Computed values

triclinic Zn2Sn2BiAsSb2 (space group P1) by optB86b-vdW → density of electronic states g(E) within roughly 0.4 eV on either side of the Fermi level 0.078 states/eV per atom